We ran LAK on Mo substituting for V in TaVC [P-3m1] (1 in 8) and found that its DOS near EF (about ±0.4 eV) is 0.373 states/eV per atom. When the (101) surface of BaCo2As2 [I4/mmm] (3.7 Å film) is calculated with PBEsol, the surface energy γ is 1.1 J/m2. When the (11-20) facet of trigonal Si2CGe [No. 156] (3.5 Å slab) is calculated with SevenNet-0 (machine-learned potential), the surface energy γ is 0.9 J/m2. We ran HSE06@PBE on a 2D slab of HgGeCl6 and found that its ionization potential is 8.4 eV.